We ran PBEsol+DMFT on an iridium-on-ruthenium substitution in pyrite-type RuO₂ (1 in 8) and found that its largest long-lived d-shell local moment in the paramagnetic state is 1.084 μ_B and its largest instantaneous d-electron local moment is 1.960 μ_B. We ran PBEsol+DMFT on ordered Hf₀.₈Ti₀.₂Zn(101) (P4/mmm, #123) (6.3 Å film) and found that its largest long-lived d-shell local moment in the paramagnetic state is 0.429 μ_B, its largest instantaneous d-electron local moment is 1.791 μ_B and its ratio of the quasiparticle effective mass to the band mass is 1.076. When a cobalt-on-copper substitution in chalcopyrite CuGaTe₂ (1 in 8) is calculated with PBEsol+DMFT, the largest long-lived d-shell local moment in the paramagnetic state is 1.897 μ_B and the largest instantaneous d-electron local moment is 1.981 μ_B. We ran PBEsol+DMFT on a neutral Nb interstitial in YNbO4 (P2/c) (24-atom cell) and found that its largest long-lived d-shell local moment in the paramagnetic state is 0.495 μ_B and its largest instantaneous d-electron local moment is 1.548 μ_B. We ran PBEsol+DMFT on the Co-Pd-Ni compound Co₅PdNi₆ (Cmmm, #65) and found that its largest long-lived d-shell local moment in the paramagnetic state is 1.277 μ_B, its largest instantaneous d-electron local moment is 1.759 μ_B and its ratio of the quasiparticle effective mass to the band mass is 2.834. We ran PBEsol+DMFT on a manganese-on-titanium substitution in ilmenite-type NiTiO₃ (12.5% Mn) (remark: not the ground state) and found that its largest long-lived d-shell local moment in the paramagnetic state is 2.949 μ_B and its largest instantaneous d-electron local moment is 3.135 μ_B. When neutral lithium at an interstitial site in Lu₆RuO₁₂ (lutetium ruthenium oxide) (R-3, #148) (38-atom cell) is calculated with PBEsol+DMFT, the largest long-lived d-shell local moment in the paramagnetic state is 2.313 μ_B and the largest instantaneous d-electron local moment is 2.648 μ_B. When a zinc-on-indium substitution in V₄InC₂Sb (P-6m2, #187) (1 in 4) is calculated with PBEsol+DMFT, the largest long-lived d-shell local moment in the paramagnetic state is 0.276 μ_B and the largest instantaneous d-electron local moment is 1.825 μ_B. We ran PBEsol+DMFT on MgLa₂MoO₆ (magnesium lanthanum molybdenum oxide) (R-3, #148) and found that its largest long-lived d-shell local moment in the paramagnetic state is 1.722 μ_B and its largest instantaneous d-electron local moment is 2.100 μ_B. We ran PBEsol+DMFT on Ti substituting for In in AuIn2 (Fm-3m) (12.5% Ti) and found that its largest long-lived d-shell local moment in the paramagnetic state is 0.469 μ_B and its largest instantaneous d-electron local moment is 1.699 μ_B. We ran PBEsol+DMFT on rhombohedral perovskite LaNiO₃ and found that its largest long-lived d-shell local moment in the paramagnetic state is 0.543 μ_B and its largest instantaneous d-electron local moment is 1.344 μ_B. When neutral boron at an interstitial site in Nb-Mn-Au compound NbMnAu₂ (P4/mmm, #123) (32-atom cell) is calculated with PBEsol+DMFT, the largest long-lived d-shell local moment in the paramagnetic state is 3.675 μ_B and the largest instantaneous d-electron local moment is 3.789 μ_B.